First-principles data

With r2SCAN, we obtain for a neutral vacancy on the copper sublattice (VCu) (next to 6 Au, 4 Cu and 2 Pt) in PtAu2Cu3 in C2/m, no. 12 (supercell size: 36 atoms) a mean radial shift ⟨Δr⟩ of the defect's first neighbours (negative if inward) of -0.025 Å and a maximum host-atom displacement of 0.104 Å.

With PBEsol+D3, we obtain for a (0 0 1)-oriented surface of orthorhombic BaSiO3 (12.4-Å-thick slab) (remark: doubtful: it includes the strain energy of another functional's geometry) a surface energy γ of 0.65 J/m².

With r²SCAN+D3(BJ), we obtain for Ti2TaW2N5 in P3m1 a density of states within about 0.4 eV of the Fermi energy of 0.412 states/eV per atom.

With r²SCAN+D3(BJ), we obtain for C substituting for B (site 2 of 2) in BS2 in P21/c (1 in 8) a net spin magnetic moment per cell of 1 Bohr magnetons and a maximum spin magnetic moment on a single atom of 0.233 Bohr magnetons.

With BEEF-vdW, we obtain for a (1 0 0)-oriented surface of GdPt2Si2 in P4/nmm, no. 129 (6.3-Å-thick slab) a magnetic moment of 1.43 μB/atom.

With r2SCAN, we obtain for Zn2Cd3STe4 in Cm, no. 8 a ρ of 5.551 g/cm^3, an average nearest-neighbor distance of 2.595 Å and an average distance from Zn to the nearest atom of 2.352 Å.

With r2SCAN, we obtain for ZrTiTa2Si8 in Pmm2, no. 25 a density of states within about 0.4 eV of the Fermi energy of 0.373 states/eV per atom.

With PBEsol, we obtain for a (10-10)-oriented surface of HfTiSi in P-62m, no. 189 (6.0-Å-thick slab) a workfunction of 3.97 eV.

With HSE06, we obtain for a neutral vacancy on the copper sublattice (VCu) (next to 7 Al and 3 Cu) in ZrCu5Al7 in C2, no. 5 (26-atom cell, μ_i = μ_i(pure element)) (remark: doubtful: it includes the strain energy of another functional's geometry) a ΔE_f of 0.96 eV.

Calculations on a neutral vacancy on the zirconium sublattice (VZr) in Zr2PtPdGa2 in P-6m2, no. 187 (supercell size: 36 atoms) with r2SCAN yield a density of states within about 0.4 eV of the Fermi energy of 0.607 states/eV per atom.

With HSE06, we obtain for a (11-20)-oriented surface of La3ZnN in R-3c, no. 167 (7.0-Å-thick slab) a density of states within about 0.2 eV of the Fermi energy of 0.478 states/eV per atom.

With r2SCAN, we obtain for Mg2Rh2Zn in P4/mbm, no. 127 (remark: doubtful) a density of states within about 0.2 eV of the Fermi energy of 0.594 states/eV per atom.